We ran PET-OMat-S (machine-learned potential) on RuLa6Te5 (C2/m) and found that its cell volume per atom is 33.6 Å^3/atom.

We ran LDA on the (100) surface of TlSe-type In0.5Ga0.5Se (8.1 Å slab) and found that its surface energy per unit area is 0.23 J/m^2.